Computed values

W3MoTe2Se6 (P-6m2)
functional: GW (G0W0 from r2SCAN)
calculated lowest direct bandgap: 1.12 eV
Z_VBM: 0.74
quasiparticle weight at the conduction band minimum: 0.76
calculated band gap in the presence of spin-orbit coupling: 0.98 eV
calculated smallest direct gap including spin–orbit coupling (SOC): 0.98 eV

LaPdCuGe2 (lanthanum palladium copper germanide) (I-4m2)
functional: r²SCAN
La 5d PDOS at EF (states/eV/La atom): 0.53
La 4f PDOS at EF (states/eV/La atom): 0.082
Pd 4d PDOS at EF (states/eV/Pd atom): 0.23
Cu 3d PDOS at EF (states/eV/Cu atom): 0.12
Ge 4s PDOS at EF (states/eV/Ge atom): 0.040
Ge 4p PDOS at EF (states/eV/Ge atom): 0.31

Ta4Mn3Co intermetallic (Pmmm)
functional: r²SCAN
R(450 nm): 57 %
R(550 nm): 57 %
R(633 nm): 57 %
R(650 nm): 57 %

LaNiIrAs2 (P4/nmm), 193Ir Mössbauer spectrum
functional: r²SCAN
Ir IS vs. Ir metal: 0.23 mm/s

UTe2Br6 (P-1)
functional: r2SCAN+rVV10
average volume per atom: 35 Å^3/atom

Co2Al3 (I4/mmm)
functional: r²SCAN
largest local spin moment inside an integration sphere: 0.85 μ_B

EuOsRhSi2 (I-4m2)
functional: r²SCAN
(ρλ)_max (worst transport axis): 17.9 ×10⁻¹⁶ Ω m²
transport spin polarization: -21 %

PbNiUO6 (P312)
functional: HSE06
calculated lowest direct bandgap: 2.47 eV
calculated band gap in the presence of spin-orbit coupling: 2.26 eV

Sr6CoC2N7 (P21212)
functional: r²SCAN
hole effective mass along c: 1.2 mₑ

SmHIBr (R3m)
functional: r2SCAN+rVV10
remark: 4f levels left out
calculated bandgap energy: 3.6 eV

TiW2Mn intermetallic (F-43m)
functional: r²SCAN
size of the spin moment per manganese atom with spin-orbit interaction included: 2.60 μ_B

LiEuW2O8 (lithium europium tungsten oxide) (P2/c)
functional: r²SCAN
net spin moment: 0.5 μB/atom

K3NpO4(OH)2·2H2O (P21/c)
functional: r2SCAN shifted to the HSE06 gap + SOC
refractive index n for 589 nm light polarised at 43° to the c axis: 1.62
b-axis refractive index at 589 nm: 1.74
refractive index for 589 nm light polarised at an angle of 14° to the a-axis: 1.78

C8H5BrO4 (P-1)
functional: HSE06
calculated bandgap energy: 4.1 eV

NaInPaCl6 (sodium indium protactinium chloride) (P-31c)
functional: HSE06
calculated lowest direct bandgap: 3.41 eV

Sr3RhO6 (strontium rhodium oxide) (C2/m)
functional: r²SCAN
net spin moment: 0.0 μB/atom

Sr2PtSi2 (strontium platinum silicide) (C2/m)
functional: r²SCAN
DOS at the Fermi level: 0.48 per eV per atom

Y3ZrO (yttrium zirconium oxide) (Pm-3m)
functional: r²SCAN
11 component of the elastic stiffness tensor in Voigt notation: 101 GPa
12 component of the elastic stiffness tensor in Voigt notation: 56.5 GPa
44 component of the elastic stiffness tensor in Voigt notation: 59.9 GPa

NiSnSe (P213)
functional: r²SCAN
average volume per atom: 19 Å^3/atom

Na2PbHf2Te6 (sodium lead hafnium telluride) (C2/m)
functional: r2SCAN+rVV10
number of 5p electrons per tellurium atom in filled states: 4.6
occupied Te 5p band centre relative to the VBM: -2.12 eV

PtInGa4 intermetallic (P21/m)
functional: r²SCAN
(ρλ)_max (worst transport axis): 22.0 ×10⁻¹⁶ Ω m²

BaCa2Ga intermetallic (Cmcm)
functional: r²SCAN
μ_Ba: 0.09 μ_B
μ_Ca: 0.06 μ_B

MnFeRuGe (manganese iron ruthenium germanide) (F-43m)
functional: r²SCAN
Bader partial charge averaged over Mn sites: 0.64 e
Bader partial charge averaged over Fe sites: 0.11 e
Bader partial charge averaged over Ru sites: -0.72 e
Bader partial charge averaged over Ge sites: -0.02 e

RaAu2F12 (radium gold fluoride) (P-4m2)
functional: r2SCAN+rVV10
number of 5d electrons per gold atom in filled states: 7.9
occupied Au 5d band centre relative to the VBM: -5.13 eV
number of 2p electrons per fluorine atom in filled states: 5.5
occupied F 2p band centre relative to the VBM: -2.19 eV